Simulation summary

## monoclinic Mg2In4SbAs (space group Cc, monoclinic)
DFT (PBEsol) results
Sb–neighbour distance averaged over the 7 closest atoms: 3.087 Å
As–neighbour distance averaged over the 7 closest atoms: 2.859 Å